Calculated properties

1. Ti2CaBaO6 [#38]: DFT (PBEsol) a-axis lattice constant 3.840 Å, lattice parameter b 7.667 Å, lattice constant c 8.488 Å, density ρ 4.906 g/cm³, average nearest-neighbour interatomic distance 1.998 Å
2. TaNbO5 [Pm], -1.6% biaxial strain in the (001) plane: DFT (PBEsol) a-axis lattice constant 3.777 Å, lattice parameter b 3.791 Å, lattice constant c 6.844 Å, density ρ 6.238 g/cm³, average nearest-neighbour interatomic distance 1.899 Å, minimum distance from Nb to its nearest neighbors 1.868 Å